Calculated properties

DFT-r2SCAN gives the Zr-doped (11-22)[1-100] symmetric tilt GB in hcp Ru (solute on the Ru site 2.3 Å away from the interface plane, boundary area of 0.95 nm² per solute atom) (remark: this method missed its lab check) an energy change on moving the solute from a substitutional site in bulk Ru to the segregation site of -0.17 eV. DFT-PBEsol predicts that S at the coincidence-site interface formed by Ru(0001) and low (α) quartz SiO2(0001) with O termination (interfacial solute density of one atom per 0.82 nm², 13:4 surface cells in coincidence at 13.9°, SiO2 side strained by -0.9% and -0.9%) (remark: not checked against measurements; an idealized interface, with no sites tried inside the SiO2) has a minimum segregation energy over all sites, relative to a substitutional site in bulk Ru (negative if bound) of -2.53 eV.